Calculated properties

When InAlF4 (space group C2/c) is calculated with r²SCAN, the shear modulus μ is 21 GPa and the elastic modulus is 55 GPa.
When Ta3SbSe6 (space group P6322) is calculated with r2SCAN+rVV10, the shear modulus μ is 43 GPa and the elastic modulus is 108 GPa.
We ran r2SCAN+rVV10 on monoclinic PtNiP4 (space group P2_1/c, monoclinic) and found that its shear modulus μ is 128 GPa and its elastic modulus is 308 GPa.
We ran r2SCAN+rVV10 on orthorhombic Zr2TlSe4 (space group Cmcm, orthorhombic) and found that its shear modulus μ is 28 GPa and its elastic modulus is 74 GPa.
When orthorhombic Sc2Ba2O5 (space group Cmmm, orthorhombic) is calculated with r²SCAN, the shear modulus μ is 58 GPa and the elastic modulus is 148 GPa.
We ran r²SCAN on orthorhombic Os2RuZr3B3 (space group Pmma, orthorhombic) and found that its shear modulus μ is 156 GPa and its elastic modulus is 386 GPa.
When orthorhombic SrBa2As4 (space group Fdd2, orthorhombic) is calculated with r2SCAN+rVV10, the shear modulus μ is 20 GPa and the elastic modulus is 51 GPa.
We ran r²SCAN on ZrP2 (space group Pnma) and found that its shear modulus μ is 85 GPa and its elastic modulus is 209 GPa.
When Pb3Ir4O14 (space group R-3m) is calculated with r²SCAN, the shear modulus μ is 96 GPa and the elastic modulus is 241 GPa.
We ran r²SCAN on hexagonal TaBaSe3 (space group P6_3/mmc, hexagonal) and found that its shear modulus μ is 10 GPa and its elastic modulus is 29 GPa.
When monoclinic Ga3Cs4BTe8 (space group Cc, monoclinic) is calculated with r2SCAN+rVV10, the shear modulus μ is 10 GPa and the elastic modulus is 25 GPa.
When monoclinic Rh2Cs3Se4 (space group C2/c, monoclinic) is calculated with r²SCAN, the shear modulus μ is 8 GPa and the elastic modulus is 20 GPa.
We ran r²SCAN on CaF2-type Ga2Pt and found that its shear modulus μ is 23 GPa and its elastic modulus is 66 GPa.
We ran r²SCAN on orthorhombic Pd7Ni6W5 (space group Pmmm, orthorhombic) and found that its shear modulus μ is 97 GPa and its elastic modulus is 258 GPa.
When trigonal Sn2V2Ti7C8 (space group P-3m1, trigonal) is calculated with r²SCAN, the shear modulus μ is 144 GPa and the elastic modulus is 345 GPa.
When tetragonal Sn4Sc4Ba5K (space group P4/mmm, tetragonal) is calculated with r2SCAN+rVV10, the shear modulus μ is 12 GPa and the elastic modulus is 30 GPa.